Simulation summary

Task: estimate the r²SCAN-D4//ωB97X-D3(BJ) result for the gas-phase dissociative ionization e⁻ + PH2(OEt) → PH(OEt) + H⁺ + 2 e⁻ (remark: not checked against measurements).
Answer: thermodynamic threshold (T = 0 K) 16.76 eV

Task: estimate the rev-vdW-DF2 on r²SCAN+rVV10 geometries result for the reaction Si-Si + H2O → Si-OH + H-Si of one molecule with one Si-Si bond in x = 1.5 composition of a-SiOₓ modeled by Si44O66 (at one 2.31 Å bond picked as typical, with the attacked Si bonded to 1 O and 3 Si, and the leaving Si to 3 O and 1 Si at angles of 105°, 111° and 116° to the bond) (remark: not checked against measurements; the glass is a bond-switching model).
Answer: encounter complex energy relative to the infinitely separated molecule and glass -0.53 eV

Task: estimate the optB88-vdW//rev-vdW-DF2 result for atomic Cl adsorbed on Si-terminated MnP-type RhSi(011) (axes b < a < c) precovered with 3.8 (Cp) per nm² (1.58 nm² cell) (remark: the same calculation in rev-vdW-DF2 missed its lab check on clean surfaces; the layer rearranges into a higher form than its reference, and a lower one may exist; the search may have missed a lower arrangement of the layer; the clean surface's cell may differ in width).
Answer: change in adsorption energy relative to the clean surface (positive = weaker binding) 0.56 eV

Task: estimate the r²SCAN+rVV10 result for wurtzite AlN with Gd on 8.33% of the cation sites ((0001) film at -2% biaxial strain, one quasi-random Al44Gd4N48 cell).
Answer: volume per cation site 21.31 Å³, c-to-a ratio 1.643, average internal parameter u 0.3776 and average in-plane stress (positive = tensile, negative = compressive) -8.9 GPa

Task: estimate the transition-state theory on optB88-vdW//r²SCAN+rVV10 result for the reaction HfCp(NMe2)3 → C11H22HfN3* + H* (by C-H scission; HfCp(NMe2)3 = (cyclopentadienyl)tris(dimethylamido)hafnium) at a full inhibitor layer of iodoethane (bound by EtI → C2H4* + I* + ½ H2; 2.7 per nm²) on W (110), bare (1.48 nm² cell, gas at 10 Pa) (remark: not checked against measurements; a product has no bond to the surface, and might desorb; an unconfirmed saddle; the inhibitors move aside, over an unknown barrier; with estimated vibrations).
Answer: lg(k_rev/s⁻¹), T = 250 °C 9.2

Q: What does DD-PBE0 give for Cl_i defect in amorphous In-Ga-Zn oxide, cation ratio In:Ga:Zn = 1:2:1 (mean over sites, Fermi level at the conduction band minimum, against ½Cl2) (remark: a learned potential made the glass; not checked against measurements)?
A: The ΔEf (charge -1) is -1.41 eV.

Task: estimate the harmonic transition-state theory on RPBE//rev-vdW-DF2 result for the reaction Mo(PhEt)2* → Mo(cyclo[C(CHCH3)CHCHCHCHCH])(PhEt)* + H* on Mo(110) precovered with 9.1 O per nm² (1.75 nm² cell, PhEt: ethylbenzene) (remark: includes a transfer of charge that depends on the cell, and is probably overstated).
Answer: log10(k1/s⁻¹), forward step, T = 200 °C -7.7, log10(k1/s⁻¹), forward step, T = 300 °C -4.1 and log10(k1/s⁻¹), forward step, T = 400 °C -1.6

Task: estimate the PBEsol result for nitrogen atoms inserted at random interstitial positions in TiSi2 (Fddd) (6.2 per 100 lattice sites).
Answer: density of states at the Fermi level 0.38 states/(eV atom)

Q: What does ωB97X-D3(BJ) give for the encounter complex of WCl5 and (CH3)2NNH2 in the gas-phase protolysis yielding W(CH3N(CH3)NH)Cl4 and HCl (doublet)?
A: The entropy relative to the separated reactants at 298 K and 1 bar is -186.1 J/(mol K), the Hirshfeld charge of the first reactant fragment is -0.25 e and the Nα − Nβ on the first reactant fragment is 0.98.

Task: estimate the r2SCAN result for an O atom (bonded to 3 In and 1 Ga; 3.94 Å from the defect) at an O vacancy holding one H (charge -1; as H on metal; the missing O was bonded to 2 In and 1 Ga; nearest metals In at 1.4 Å, In at 1.9 Å, Ga at 2.2 Å, In at 3.4 Å and In at 3.4 Å) in amorphous In-Ga mixed oxide with a molar In-to-Ga ratio of 2:1 (remark: such values missed their lab check; a learned potential made the glass; metals trap two of the electrons, and in HSE06 such forms are almost never as stable as charge +1).
Answer: ¹⁷O C_Q -1.93 MHz and EFG asymmetry parameter η 0.72

Task: estimate the r²SCAN + spin-orbit coupling result for CaPd2P2 (I4/mmm) (r2SCAN structure).
Answer: mean Fermi velocity vF 6.91 ×10⁵ m/s

Task: estimate the scalar-relativistic r²SCAN result for the beryllium–bismuth neutral-atom pair in isolation (lowest electronic state found, positive if the Bi end is positive).
Answer: dipole moment function μ(R) at R = 0.15 Å 2.62 D, dipole moment function μ(R) at R = 0.2 Å 2.91 D, dipole moment function μ(R) at R = 0.25 Å 3.23 D, dipole moment function μ(R) at R = 0.3 Å 3.16 D, dipole moment function μ(R) at R = 0.35 Å 1.47 D and dipole moment function μ(R) at R = 0.4 Å -0.26 D